Calculated properties

compound	symmetry	system	functional	remark	zero-phonon line for electron capture in charge state -1 [eV]	reorganization energy for electron capture by the q = -1 defect [eV]	average vibrational quantum for electron capture by a centre of charge -1 [meV]	lower limit of the Huang-Rhys parameter for electron capture at q = -1	classical ΔE$_{b}$ for nonradiative electron capture at charge -1 [eV]	emission maximum assuming radiative electron capture by a center of charge -1 [eV]
ZnLa$_{2}$BaO$_{5}$	I4/mcm	Ba vacancy defect	r2SCAN with HSE06 band edges	further charges may be stable	4.03	1.02	39	26.4	2.23	3.01